{"compound": "(100) WVAsP surface", "space_group": "No. 31", "system": "9.8 Å thick layer", "method": "r²SCAN", "vacuum work function [eV]": 4.53}
{"compound": "Pd3Te2", "system": "thin (010)-oriented layer, thickness ≈ 11 Å, S substituted for the outermost Te", "method": "HSE", "vacuum work function [eV]": 5.13}
{"compound": "(110) InY5Se4 surface", "space_group": "No. 87", "system": "12.9 Å thick layer", "method": "BLYP", "vacuum work function [eV]": 2.41}
{"compound": "Ir5Pt", "space_group": "Cmmm", "system": "(100) surface, 5.8 Å film", "method": "HSEsol", "vacuum work function [eV]": 5.67}
{"compound": "(111) CmPd3 surface", "space_group": "No. 221", "system": "7.1 Å thick layer", "method": "HSE", "remark": "not the ground state", "vacuum work function [eV]": 3.91}
{"compound": "(110) CuFe2Hf3 surface", "space_group": "No. 123", "system": "4.4 Å thick layer", "method": "r²SCAN", "vacuum work function [eV]": 3.91}
{"compound": "(110) NiPdPt3Fe5 surface", "space_group": "No. 99", "system": "3.8 Å thick layer", "method": "HSE", "vacuum work function [eV]": 4.80}
{"compound": "(11-20) NiPt3Co3 surface", "space_group": "No. 160", "system": "6.6 Å thick layer", "method": "GGA-PBEsol", "vacuum work function [eV]": 4.89}
{"compound": "IrBiSb", "space_group": "P21/c", "system": "(100) surface, 6.1 Å film", "method": "GGA-PBEsol", "vacuum work function [eV]": 4.19}
{"compound": "(10-10) IrRu5 surface", "space_group": "No. 189", "system": "4.0 Å thick layer", "method": "GGA-PBEsol", "vacuum work function [eV]": 4.50}
{"compound": "(11-20) molybdenum digermanide surface", "space_group": "No. 180", "system": "8.8 Å thick layer", "method": "r²SCAN", "vacuum work function [eV]": 4.34}
{"compound": "(11-20) Ga2Zn2YSr surface", "space_group": "No. 164", "system": "8.9 Å thick layer", "method": "r2SCAN+SOC", "vacuum work function [eV]": 3.57}
{"compound": "(010) AlIn2N2P surface", "space_group": "No. 44", "system": "10.0 Å thick layer", "method": "HSE", "vacuum work function [eV]": 3.68}
{"compound": "(11-20) PbYbLi surface", "space_group": "No. 187", "system": "4.8 Å thick layer", "method": "GGA-PBEsol", "vacuum work function [eV]": 3.28}
{"compound": "(110) AgTa8 surface", "space_group": "No. 139", "system": "13.6 Å thick layer", "method": "GGA-PBEsol", "vacuum work function [eV]": 4.90}
{"compound": "(111) AlY3 surface", "space_group": "No. 221", "system": "10.9 Å thick layer", "method": "r2SCAN+SOC", "vacuum work function [eV]": 3.48}
{"compound": "(11-20) Al2Cu3Ag surface", "space_group": "No. 156", "system": "6.9 Å thick layer", "method": "HSE", "remark": "doubtful", "vacuum work function [eV]": 4.18}
{"compound": "(001) InAgTi surface", "space_group": "No. 12", "system": "9.6 Å thick layer", "method": "LDA", "remark": "doubtful: a label or description may not fit the structure that was computed", "vacuum work function [eV]": 4.62}
{"compound": "(100) Ag8Ge surface", "space_group": "No. 139", "system": "4.3 Å thick layer", "method": "r2SCAN+SOC", "vacuum work function [eV]": 4.08}
{"compound": "(10-10) AlGa2Pd4Sc surface", "space_group": "No. 166", "system": "3.8 Å thick layer", "method": "HSE12", "vacuum work function [eV]": 3.87}
{"compound": "Zr3As2", "system": "thin (001)-oriented layer, thickness ≈ 10 Å, Ta substituted for the outermost Zr", "method": "r²SCAN", "vacuum work function [eV]": 4.13}
{"compound": "Y4Ga2O", "space_group": "I4/mmm", "system": "(100) surface, 11.2 Å film", "method": "HSE", "remark": "doubtful: this k-mesh is coarse for a metal", "vacuum work function [eV]": 3.01}
{"compound": "(010) NiCoZr2 surface", "space_group": "No. 11", "system": "8.0 Å thick layer", "method": "LDA", "vacuum work function [eV]": 4.21}
{"compound": "Ge2Te3", "system": "Al substituting for Ge (4-fold site) in a sheet, 3.57% Al", "method": "HSE", "vacuum work function [eV]": 5.23}
{"compound": "InNiPdY", "system": "thin (110)-oriented layer, thickness ≈ 9 Å, Tl substituted for the outermost In", "method": "r²SCAN", "vacuum work function [eV]": 3.45}
{"compound": "In2GaP2As", "space_group": "P-3m1", "system": "(10-10) surface, 9.9 Å film", "method": "HSE", "vacuum work function [eV]": 4.17}
{"compound": "Ga2MnMg6", "system": "thin (10-10)-oriented layer, thickness: approx. 14 Å, indexing: ordered cell, substitution: Sn for outermost Ga", "method": "BEEF-vdW", "vacuum work function [eV]": 4.06}
{"compound": "VMoAs4", "space_group": "Cm", "system": "(010) surface, 6.5 Å film", "method": "r²SCAN", "vacuum work function [eV]": 4.75}
{"compound": "NiCu5", "space_group": "P-3m1", "system": "(11-20) surface, 5.0 Å film", "method": "WC", "vacuum work function [eV]": 4.39}
{"compound": "(001) ε-dititanium nitride surface", "system": "7.5 Å thick layer", "method": "r²SCAN", "vacuum work function [eV]": 3.12}
{"compound": "(11-20) InNi2CoSb surface", "space_group": "No. 187", "system": "4.1 Å thick layer", "method": "SCAN+rVV10", "vacuum work function [eV]": 4.52}
{"compound": "(100) Ag3SiTe4 surface", "space_group": "No. 121", "system": "6.2 Å thick layer", "method": "HSE", "vacuum work function [eV]": 5.17}